First-principles data

[DFT (r2SCAN)] USc₂Ti₂Pt₅ (space group Cmcm): E_form = -1.1 eV atom⁻¹
[DFT (r2SCAN)] Si2(CN2)N2 (space group Aea2): E_form = -0.8 eV atom⁻¹